Calculated properties

Ag2S (P43212, tetragonal), (100) face, 4.5 Å thick film by DFT (PBEsol) => electron affinity (EA) 4.45 eV [lab value: Ag2S (P21/c): electron affinity = 3.66 eV]
CoNiAlIn (I4/mmm, tetragonal) by PET-OMat-S (machine-learned potential) => vt (polycrystal) 2.232 km/s, Debye temperature from elastic constants 312.9 K
HfSnS4 (P-421m, tetragonal) by DFT (PBE) => calculated band gap 0.00 eV
PtNi3GeSi3 (Pm) by PET-OMat-S (machine-learned potential) => G_VRH 60.12 GPa, polycrystalline Young's modulus (Hill) 159.9 GPa